Simulation summary

Ti₃Ni₃GeSi₂ in P6̄2m
functional: PBEsol
crystal density: 6.332 g/cm^3
mean nearest-neighbour distance: 2.406 Å
cell parameter a: 6.072 Å
c-axis lattice parameter: 3.684 Å
⟨d⟩ from the Ni site to its 12 NNs: 2.647 Å

Cu (copper), +0.8% (001) biaxial strain
functional: PBE
crystal density: 8.708 g/cm^3
mean nearest-neighbour distance: 2.570 Å
shortest center-to-vertex distance in the Cu coordination polyhedron: 2.570 Å
first-shell Cu bond distance (max.): 2.595 Å
experiment: unstrained Cu (Fm-3m): density = 8.933 g/cm³ (polycrystal, drawn wire)

TiGe₂O₆ in C222
functional: LDA
crystal density: 3.075 g/cm^3
mean nearest-neighbour distance: 1.736 Å
cell parameter a: 5.371 Å
b lattice parameter: 9.662 Å
c-axis lattice parameter: 6.018 Å
⟨d⟩ from the Ti site to its 4 NNs: 1.787 Å

FePt (iron platinum) in R3̄m
functional: PBE
crystal density: 14.72 g/cm^3
mean nearest-neighbour distance: 2.697 Å
cell parameter a: 2.734 Å
c-axis lattice parameter: 13.12 Å
⟨d⟩ from the Pt site to its 12 NNs: 2.716 Å
experiment: FePt (P4/mmm): density = 15.5 g/cm³ (equiatomic permanent-magnet alloy)